When Li3CuI4 in #121 is calculated with r2SCAN+rVV10 shifted to the HSE06 gap, the refractive index in the long-wavelength limit is 1.89, the optical permittivity ε_opt is 3.56, the 589 nm refractive index is 1.94, the birefringence Δn at long wavelengths is 0.001, the optical birefringence at 589 nm is 0.001 and the V_d is 27.